First-principles data

We ran RPBE on r2SCAN geometries on As substituting for Os at the I2 intrinsic stacking fault on (0001) in Os [P6_3/mmc] (remark: not checked against measurements; the reference site may not be converged) and found that its segregation energy at the site closest to the fault plane (negative = bound) is -0.732 eV.
When Ta on Re's site at the I2 stacking fault on (0001) in Re [P63/mmc] is calculated with RPBE on r2SCAN geometries (remark: not checked against measurements), the segregation energy at the site closest to the fault plane (negative = bound) is -0.430 eV.
We ran DFT-r2SCAN on interstitial O at the coherent twin boundary on (111) in Pt [Fm-3m] (remark: not checked against measurements) and found that its segregation energy at the lowest-energy site in the fault (negative = bound) is -0.242 eV.
We ran PBEsol on r2SCAN geometries on Cr on Ru's site at the intrinsic stacking fault on (111) in Ru [Fm-3m] (remark: not checked against measurements; this method finds another magnetic state) and found that its segregation energy at the site closest to the fault plane (negative = bound) is -0.192 eV and its segregation energy on the site near the fault that is lowest in r2SCAN but not in this method, negative if bound is 0.004 eV.
We ran rev-vdW-DF2 on a single Ga-for-Al substitution in the terminating Al plane of NiAl(100) (remark: this method missed its lab check on pure metals) and found that its energy change on moving the impurity to this site from an equivalent site 5.7 Å below the surface is -0.45 eV.
We ran BEEF-vdW on rescaled rev-vdW-DF2 geometries on I in place of one Si atom 2.6 Å below the Si/Ti-terminated Ti5Si3(0001) surface (remark: the same calculation in rev-vdW-DF2 missed its lab check on pure metals; reference state: run without spin, though it may be magnetic) and found that its energy change on moving the impurity to this site from an equivalent site 5.1 Å below the surface is -0.06 eV.
When substitutional Sc solute on the Au site at a coherent (111) twin boundary in Au [Fm-3m] is calculated with r2SCAN (VASP) (remark: not checked against measurements), the segregation energy at the site closest to the fault plane (negative = bound) is 0.026 eV and the segregation energy at the lowest-energy site near the fault (negative = bound) is -0.009 eV.
We ran PBEsol on rescaled r2SCAN geometries (VASP) on Al on Ag's site at the coherent twin boundary on (111) in Ag [Fm-3m] (remark: not checked against measurements) and found that its segregation energy at the site closest to the fault plane (negative = bound) is -0.027 eV.
We ran PBEsol on rescaled r2SCAN geometries (VASP) on Ga_Al at the (111) intrinsic stacking fault in AlN (aluminum nitride) [F-43m] (charge state 0) (remark: not checked against measurements) and found that its segregation energy at the site closest to the fault plane (negative = bound) is 0.060 eV and its segregation energy at the lowest-energy site near the fault (negative = bound) is 0.002 eV.
We ran RPBE on r2SCAN geometries on fluorine interstitial at a coherent twin boundary (CTB) lying on (112) in Nb [Im-3m] (with an in-plane translation away from the ideal structure) (remark: not checked against measurements; may be too low, as whole planes slid; may not be converged with the cell's size) and found that its segregation energy at the lowest-energy site in the fault (negative = bound) is 0.121 eV.
When Be substituting for Ti at the I2 intrinsic stacking fault on (0001) in Ti [P6_3/mmc] is calculated with PBEsol on r2SCAN geometries (remark: not checked against measurements), the segregation energy at the site closest to the fault plane (negative = bound) is -0.097 eV and the segregation energy at the lowest-energy site near the fault (negative = bound) is -0.098 eV.
When Sc substituting for Hf at the cation-centred (111) coherent twin boundary in HfN (hafnium nitride) [Fm-3m] is calculated with DFT-r2SCAN (remark: not checked against measurements), the segregation energy at the site closest to the fault plane (negative = bound) is 0.441 eV, the segregation energy at the lowest-energy site near the fault (negative = bound) is -0.005 eV and the Δγ per 1% of sites (dilute random solution estimate) is 7.1 mJ/m².
We ran r2SCAN+rVV10 on rescaled rev-vdW-DF2 geometries on a single Sc_Si defect in the first atomic layer of Co/Si-terminated CoSi(100) (remark: the same calculation in rev-vdW-DF2 missed its lab check on pure metals; the slab may have a lower magnetic state) and found that its energy change on moving the impurity to this site from an equivalent site 4.4 Å below the surface is -1.31 eV.
We ran HSE06 on r2SCAN geometries (VASP) on Cu occupying an interstitial site at a (5,3)-type triple Shockley fault lying in the (0001) plane of CSi [P6_3mc] (4H polytype, Zhdanov notation read towards the Si face, charge state +1) (remark: not checked against measurements; uncertain by about 0.01 eV from the potential step across the fault) and found that its segregation energy at the lowest site near the fault centre, negative if bound, from the lower-energy side of the polar fault is 0.049 eV.
We ran DFT-r2SCAN on substitutional Si on the W site at a stacking fault on the (110) plane in WSi2 (tungsten silicide) [I4/mmm] (displacement vector 1/4[1-11]) (remark: not checked against measurements; a lower structure may be missing) and found that its segregation energy at the site closest to the fault plane (negative = bound) is -0.653 eV.
We ran BEEF-vdW on rescaled rev-vdW-DF2 geometries on Sc in place of one Si atom 3.1 Å below the Ni-terminated δ-Ni2Si(100) surface (axes b < a < c) (remark: the same calculation in rev-vdW-DF2 missed its lab check on pure metals; run without spin, though it may be magnetic; metastable, as a structure with a displaced host atom lies lower) and found that its energy change on moving the impurity to this site from an equivalent site 3.5 Å below the surface is -0.06 eV.